| compound | symmetry | system | functional | directional harmonic mean hole mass ⟨1/mh*⟩⁻¹ [mₑ] | E_strained − E_unstrained [meV/atom] | τ_shear [GPa] |
|---|---|---|---|---|---|---|
| Si2N2O | Cmc21 | +1.2% shear strain between [100] and [010] | DFT-PBEsol | 2.327 | 0.392 | 0.873 |